Compound; Space group; Case; Functional; Remark; Result
Ge1 Ta2 Zn1; Pmmm, no. 47; -; LDA; -; "density of states within about 0.2 eV of the Fermi level 0.484 states/eV per atom; mean Fermi velocity 5.040 10⁵ m/s"
C1 Nb2 S1; Pmc2_1, no. 26; at 4.5 GPa; PBEsol; -; density of states within about 0.2 eV of the Fermi level 0.267 states/eV per atom
RuNi3Ge2Si2; Pm; -3% biaxial strain in the (001) plane; LDA (VWN); -; density of states within about 0.2 eV of the Fermi level 0.241 states/eV per atom
As2 C1 Ge1 S5; P3m1, no. 156; -; LDA; -; density of states within about 0.2 eV of the Fermi level 0.449 states/eV per atom
TiMo5; P4/mmm; -2% uniaxial strain along [100]; PBE; doubtful: the k-mesh, or the interpolation on it, may be too coarse; density of states within about 0.2 eV of the Fermi level 0.547 states/eV per atom
rock-salt TaN; -; -; AM05; -; density of states within about 0.2 eV of the Fermi level 0.407 states/eV per atom
Hf1 Se4 Ta1; -; two-dimensional structure; PBEsol; -; density of states within about 0.2 eV of the Fermi level 0.358 states/eV per atom
CaCu5-type LaCu5; P6/mmm, no. 191; -; TPSS; -; density of states within about 0.2 eV of the Fermi level 0.662 states/eV per atom
Co1 Si1; P6_3/mmc, no. 194; -; revPBE; -; density of states within about 0.2 eV of the Fermi level 0.495 states/eV per atom
Pd5Ge2Si3; C2/m; at 4 GPa; PBE; doubtful: the average over energy may be far from the value at the Fermi level itself, and can even change the other way; density of states within about 0.2 eV of the Fermi level 0.323 states/eV per atom
Li2RhAl; F-43m; +2.4% uniaxial strain along [110]; PBEsol; -; "density of states within about 0.2 eV of the Fermi level 0.332 states/eV per atom; mean Fermi velocity 7.725 10⁵ m/s; energy relative to the unstrained cell 3.119 meV/atom; uniaxial stress, positive in tension 2.971 GPa"
Cd1 Zn1; P-6m2, no. 187; -; LDA; -; "density of states within about 0.2 eV of the Fermi level 0.234 states/eV per atom; mean Fermi velocity 13.04 10⁵ m/s"
Cu2TlS2; I4/mmm; -; r2SCAN; -; density of states within about 0.2 eV of the Fermi level 0.588 states/eV per atom
Ag1 Au3 In2; C2/m, no. 12; at 4 GPa; rev-vdW-DF2; doubtful: it relaxed to a cell whose proportions differ from the given one's by over 8%; density of states within about 0.2 eV of the Fermi level 0.272 states/eV per atom
Ta1 Te2; -; two-dimensional structure; LDA; -; density of states within about 0.2 eV of the Fermi level 1.019 states/eV per atom
Hf3P2S3; P-62m; -; revPBE; -; density of states within about 0.2 eV of the Fermi level 0.140 states/eV per atom
Co1 Fe3 Ni1 Pt1; P4mm, no. 99; under biaxial strain of +1% in the (001) plane; LDA (VWN); -; "density of states within about 0.2 eV of the Fermi level 1.037 states/eV per atom; spin polarisation near the Fermi level -62.18 %; largest spin moment on one atom 2.699 μB"
Pt1 Si2 Ti1; Pmn2_1, no. 31; (001)-plane biaxial strain: +1.5%, cell clamped out of plane; PBEsol; -; density of states within about 0.2 eV of the Fermi level 0.451 states/eV per atom
multilayer Ti3C2 MXene; -; at 8 GPa; PW91; doubtful; density of states within about 0.2 eV of the Fermi level 0.280 states/eV per atom
In1 Li1; Fd-3m, no. 227; lattice parameters set to LiCd values; LDA (VWN); -; "density of states within about 0.2 eV of the Fermi level 0.179 states/eV per atom; mean Fermi velocity 6.039 10⁵ m/s"
CaFeO2; P4/mmm; -; r2SCAN; -; "density of states within about 0.2 eV of the Fermi level 0.312 states/eV per atom; mean Fermi velocity 3.537 10⁵ m/s; spin polarisation near the Fermi level -67.32 %; largest spin moment on one atom 3.354 μB"
Bi1 Cl2 N2 Ta1; Cmmm, no. 65; -; RPBE; doubtful: the k-mesh, or the interpolation on it, may be too coarse; density of states within about 0.2 eV of the Fermi level 0.208 states/eV per atom
Cr1 N2 Ti1; P3m1, no. 156; uniaxially strained by -1.5% along [0001]; vdW-DF-cx; -; "density of states within about 0.2 eV of the Fermi level 0.683 states/eV per atom; mean Fermi velocity 3.353 10⁵ m/s; spin polarisation near the Fermi level -20.64 %; largest spin moment on one atom 2.011 μB"
MnP-type CrP; Pnma; -0.75% biaxial strain in the (001) plane; PBE; -; density of states within about 0.2 eV of the Fermi level 0.815 states/eV per atom